DFT results

compound	system	functional	remark	vacancy binding energy, E<sub>b</sub>, with a neighbouring Nb vacancy (positive if attractive) [eV]
Cu atom occupying an Nb site in amorphous NbN	averaged over the different sites	PBEsol on r²SCAN geometries	not checked against measurements; a learned potential made the glass; some hops differ from the host atom's; only 1 site gave a value; sites were chosen for an easy hop of the host's atom	-0.16